Simulation summary

compound	system	theory	remark	result
(110)-cut slab of B1-MgO (Fm-3m) with 10 cationic layers and vacuum on both sides	clean film held at -2% biaxial lattice strain	r2SCAN+rVV10	not checked against measurements; rough	E(triplet) − E(singlet) 3.9 eV
dissociation of adsorbed AlH₂(N(CH₃)₂) into adsorbed AlH₂ and adsorbed N(CH₃)₂ on Al-terminated Al₃Ta(110)	-	rev-vdW-DF2	this method missed its lab check	activation energy from the adsorbed reactant 0.98 eV; TS energy vs. gas-phase reactant -1.48 eV
Ga(NMe2)3 adsorbed on hydroxylated wurtzite ZnO(10-10), with 3.0 terminal OH, 3.0 bridging OH and 3.0 H2O per nm²	coverage 0.75 per nm², intact	r2SCAN+rVV10	at best metastable, as a reacted form is lower in r2SCAN+rVV10; a bond of the surface opens	net QTAIM charge of the adsorbate 0.02 e; ΔE_vac on adsorption 0.36 eV
non-crystalline Al₂O₃ with 7.2 surface OH groups per square nanometer	MoCl5 adsorbed on a full inhibitor layer of butylsilane (bound by SiH3(nBu) + H* → SiC4H11* + H2; 2.7 per nm²), slab cell with a surface area of 1.11 nm²	transition-state theory on HSE06-D3(BJ)//r2SCAN+rVV10	not checked against measurements; one patch of a glass that a learned potential made; the slab has a lower form; with estimated vibrations	Arrhenius activation energy for molecular desorption (400 °C) 1.17 eV; log10[k_des,mol (s⁻¹)] at 250 °C 7.3; log10[k_des,mol (s⁻¹)] at 400 °C 9.8; log10[k_des,mol (s⁻¹)] at 550 °C 11.4
substitutional F at the O site in a-InGaZnO with In:Ga:Zn = 4:1:1	-	HISS	a learned potential made the glass; not checked against measurements; some sites trap no further electrons; some of its traps are shallow in r2SCAN, and may ionise in a larger cell	site-to-site variation (standard deviation) of the +1/-1 defect level 0.40 eV
aqueous cleavage of the Si-O bond of Si(OH)2(O⁻)-OSiH3 (a cluster model of SiO2 in an alkali) by OH⁻	plus 3 explicit H2O, etchant conc. 1 M, proceeding associatively	ωB97M-V/C-PCM//B3LYP-D4	this method missed its lab check; the change with temperature is unreliable; continuum solvation is poor at so high a charge	log10 of the Eyring rate constant per bond (s⁻¹) at 80 °C and 1 M etchant 3.8
the reaction O3* → O2* + O* on Ir(111)	-	harmonic transition-state theory on RPBE//rev-vdW-DF2	it probably has a faster way to split; no saddle, as the path falls straight to the products	log10 k_fwd (s⁻¹) at 200 °C 12.0; log10 k_fwd (s⁻¹) at 300 °C 12.1; log10 k_fwd (s⁻¹) at 400 °C 12.1; base-10 logarithm of the per-site reverse rate constant in s⁻¹ at 300 °C and unit coverages -5.4; log10 of the reaction probability per gas-surface collision at 300 °C 0.0
substitutional Br at the Pt site 4.0 Å below the Si-terminated PtSi(011) surface	axes chosen so that b < a < c	rev-vdW-DF2	this method missed its lab check on pure metals; metastable, as a structure with a displaced host atom lies over 1 eV lower	energy to replace one platinum atom with bromine, referred to gaseous HBr less half a molecule of H₂ and to solid platinum 5.09 eV